Calculated properties

Compound & Functional & Remark & Result \\
\hline
amorphous SiO2/largely crystalline HfO2 with a mixed oxide layer of 75% Th and 25% Sr & DFT-r2SCAN & a learned potential made the glass & ΔVt -0.555 V; increase in total thickness (Δd) 3.034 angstrom; (E − E_crystalline oxide) per cation 0.144 eV \\
Pn-3m Cu2O(110) on Fd-3m La2Hf2O7(110) & r²SCAN+rVV10 with HSE06 band edges & - & valence band offset E_v(Cu2O) − E_v(La2Hf2O7) 2.84 eV; conduction band offset E_c(Cu2O) − E_c(La2Hf2O7) -1.11 eV \\
TaV2/α-Ga2O3(0001) interface & r²SCAN with HSE06 band edges & this method failed its lab check & n-type Schottky barrier height 0.23 eV; p-type Schottky barrier height 4.39 eV \\
Ca2N/GaN(0001) interface & DFT-r2SCAN & - & interface energy E_int 1.13 J m-2 \\
Nb3Te/diamond(110) interface & DFT-r2SCAN & - & interface energy E_int 3.11 J m-2 \\
monolayer PtSeS stacked on monolayer SnS & r²SCAN+rVV10 with HSE06 band edges & this method failed a lab check: barrier for holes & valence band offset E_v(SnS) − E_v(PtSeS) 1.120 eV \\
SiTe2 in bilayer form & r²SCAN+rVV10 & this method failed a lab check: work of separation & separation energy per unit area 0.297 J m-2 \\
film of cubic Dy2O3(110) on rhombohedral MgCN2(11-20) & r²SCAN+rVV10 with HSE06 band edges & 4f levels left out & valence band offset E_v(Dy2O3) − E_v(MgCN2) -0.42 eV; conduction band offset E_c(Dy2O3) − E_c(MgCN2) 0.05 eV \\
film of Os(0001) on Sn-ended orthorhombic perovskite-structured SrSnO3(010) & r²SCAN+rVV10 & this method failed a lab check: a work of adhesion's change between two substrates & interface separation energy 2.29 J m-2; min(W_sep, 2γ_metal) 2.29 J m-2; wetting angle θ 112 degrees \\
cubic SrSe(100) on a rhombohedral RbTmO2(0001) substrate & r²SCAN+rVV10 & - & work of separation per unit area 0.15 J m-2; closest atomic contact across the interface 3.73 angstrom; interface dipole potential step ΔV 0.40 eV \\
LuB2/β-Ga2O3(010) interface & r²SCAN with HSE06 band edges & this method failed its lab check & n-type Schottky barrier height -0.03 eV; p-type Schottky barrier height 4.22 eV \\
a-HfO2 covered by crystalline WAlN2, with 4.5 O/nm² at the interface & DFT-r2SCAN & a learned potential made the glass; this method failed its lab check & EWF 4.301 eV \\